Computed values

When a neutral La vacancy in LaZn4 (Cmcm) (30-atom cell) is calculated with DFT-PBEsol, the electronic density of states near the Fermi level (within about 0.4 eV) is 0.609 states/eV per atom. When MgRh2Al (P4/mmm) is calculated with MS-B86bl, the electronic density of states near the Fermi level (within about 0.4 eV) is 0.297 states/eV per atom. We ran DFT-r2SCAN on a neutral calcium antisite on the lanthanum site in Al7CaCu2La2 (C2/m) (36-atom host supercell) and found that its electronic density of states near the Fermi level (within about 0.4 eV) is 0.391 states/eV per atom. We ran r²SCAN+SOC on a substitutional zirconium impurity at the nickel site (8-fold site) in Ni4Ti3 (R-3) (6.25% Zr doping) and found that its electronic density of states near the Fermi level (within about 0.4 eV) is 0.867 states/eV per atom. We ran DFT-r2SCAN on Al7Cu2Hf3 (R-3m) and found that its electronic density of states near the Fermi level (within about 0.4 eV) is 0.332 states/eV per atom. When rock salt PSc (Fm-3m) is calculated with DFT-r2SCAN, the electronic density of states near the Fermi level (within about 0.4 eV) is 0.107 states/eV per atom. When a substitutional copper impurity at the tantalum site in C15 Cr2Ta (sublattice concentration 1/8) is calculated with MS1, the electronic density of states near the Fermi level (within about 0.4 eV) is 0.762 states/eV per atom. When a substitutional calcium impurity at the yttrium site (6-fold site) in Ga2Ni3Y (P6/mmm) (sublattice concentration 1/6) is calculated with DFT-HSE06, the electronic density of states near the Fermi level (within about 0.4 eV) is 0.395 states/eV per atom. We ran optB86b-vdW on a substitutional lithium impurity at the cobalt site in A15 CoV3 (sublattice concentration 1/8) and found that its electronic density of states near the Fermi level (within about 0.4 eV) is 1.107 states/eV per atom. When O6SnV2 (Cm) is calculated with DFT-PBEsol, the electronic density of states near the Fermi level (within about 0.4 eV) is 0.454 states/eV per atom, the spin polarization ratio near the Fermi energy is 94.50 %, the maximum zone-centre phonon frequency ω_max of the modelled cell is 698.2 cm^-1 and the max. atomic spin moment m_s is 0.923 Bohr magnetons. When a neutral Mo vacancy in W3Mo (C2/m) (32-atom cell) is calculated with DFT-PBEsol, the electronic density of states near the Fermi level (within about 0.4 eV) is 0.525 states/eV per atom. We ran DFT-PBEsol on a neutral niobium antisite on the titanium site in Fe4NbTi (F-43m) (24-atom host supercell) and found that its electronic density of states near the Fermi level (within about 0.4 eV) is 1.317 states/eV per atom, its spin polarization ratio near the Fermi energy is -7.83 %, its total spin moment m_s of the cell is 12.01 Bohr magnetons and its max. atomic spin moment m_s is 0.978 Bohr magnetons. We ran DFT-HSE06 on a neutral Y vacancy in YHfGe (P4/nmm) (24-atom cell) and found that its electronic density of states near the Fermi level (within about 0.4 eV) is 0.591 states/eV per atom. We ran DFT (LDA) on a neutral vacant manganese site in AsMnOSc (P4/nmm) (32-atom host supercell) and found that its electronic density of states near the Fermi level (within about 0.4 eV) is 0.585 states/eV per atom, its spin polarization ratio near the Fermi energy is 2.42 % and its max. atomic spin moment m_s is 3.437 Bohr magnetons. We ran DFT-r2SCAN on a neutral vacant cobalt site in AsCo2Sc5 (Fmmm) (32-atom host supercell) and found that its electronic density of states near the Fermi level (within about 0.4 eV) is 0.901 states/eV per atom. We ran DFT-r2SCAN on As2FeHf4Zr2 (Amm2) and found that its electronic density of states near the Fermi level (within about 0.4 eV) is 0.771 states/eV per atom, its modulus of rigidity (Hill average) is 76.92 GPa, its E_VRH is 194.9 GPa, its enthalpy of mixing ΔH_mix from the P-62m end members Zr6FeAs2 and Hf6FeAs2 is 30.05 meV atom⁻¹, its ν_H is 0.267 and its longitudinal sound speed in the polycrystalline material is 4.736 km s⁻¹. We ran DFT-r2SCAN on ordered Ag2Al0.5Ga0.5 (Pmc2_1) and found that its electronic density of states near the Fermi level (within about 0.4 eV) is 0.265 states/eV per atom. We ran r²SCAN+rVV10 on As4Cu3NiSr2 (P-4m2) and found that its electronic density of states near the Fermi level (within about 0.4 eV) is 0.408 states/eV per atom. When a neutral vacant hafnium site (site 1 of 3) in ordered Hf2.5Ti0.5CN2 (P-3m1) (36-atom host supercell) is calculated with DFT-HSE06, the electronic density of states near the Fermi level (within about 0.4 eV) is 0.173 states/eV per atom. When ZrRhCuZn (F222) is calculated with DFT-r2SCAN, the electronic density of states near the Fermi level (within about 0.4 eV) is 0.545 states/eV per atom. We ran DFT-PBEsol on Y substituting for Nb in A15 Nb3Pt (Pm-3n) (1 in 24) and found that its electronic density of states near the Fermi level (within about 0.4 eV) is 1.023 states/eV per atom. When CaCu2Ge2Sc (P-3m1) is calculated with WC, the electronic density of states near the Fermi level (within about 0.4 eV) is 0.371 states/eV per atom. When Al4Co2NiRu (C2) is calculated with DFT-r2SCAN (remark: doubtful: the cells may be in different spin or electronic states, so their differences needn't come from the stated change), the electronic density of states near the Fermi level (within about 0.4 eV) is 0.276 states/eV per atom and the spin polarization ratio near the Fermi energy is 6.63 %. We ran DFT-HSE06 on a neutral C interstitial in Ti3Pd5 (Ibam) (32-atom cell) and found that its electronic density of states near the Fermi level (within about 0.4 eV) is 0.469 states/eV per atom.